ZnSb2 (P21/c), holes
functional: HSE06+SOC
Seebeck coefficient α for a doping density of 1e+21/cm³ at 300 K: 17 μV/K

WMnIr2 (#123), recoil-free γ-ray resonance absorption by iridium-193
functional: r²SCAN
Ir quadrupole splitting: -1.08 mm/s
principal component of the electric field gradient at the iridium site: -6.49 ×10²¹ V/m²
asymmetry parameter η of the Ir EFG tensor: 0.69

8H-SiC (#186), holes
functional: HSE06+SOC
Seebeck coefficient α for a doping density of 1e+18/cm³ at 300 K: 605 μV/K
Seebeck coefficient α for a doping density of 1e+19/cm³ at 300 K: 407 μV/K
Seebeck coefficient α for a doping density of 1e+21/cm³ at 300 K: 69 μV/K

MgGeN2 (#122), point defect N_i, in equilibrium with the competing phases the host would decompose into
functional: r²SCAN with HSE06 band edges
remark: further charges may be stable
charge-state +3 formation energy (EF at the VB maximum): 2.16 eV

VFeNiGa (#216)
functional: r²SCAN+SOC
orbital magnetic moment of iron with spins along c: 0.027 μ_B
orbital magnetic moment of iron with spins along the a axis: 0.029 μ_B

rhombohedral LaAlO3 (R-3c), Mg on Al's site next to N on O's site
functional: r²SCAN
remark: Mg_Al–N_O(+1) is lower with its parts further apart; Mg_Al–N_O(0) is lower with its parts further apart
metastable (+1/0) charge transition level above the VBM: 0.62 eV

LaFeCo2 (#166)
functional: r²SCAN+SOC
orbital magnetic moment of iron with spins along the a axis: 0.047 μ_B

SrSnTa2O7 (I-4m2)
functional: HSE06+SOC
Seebeck coefficient Sa of the undoped material at 600 K: -495 μV/K